Calculations on (Li, Si)-codoped AlN in the rocksalt structure (2.08% and 4.17% of cation sites, respectively) (stress-free, one quasi-random Al45Si2LiN48 cell) with r2SCAN+rVV10 yield a N effective coordination number of 5.9 and a mean bond distance of N to its bonded neighbours of 2.011 Å.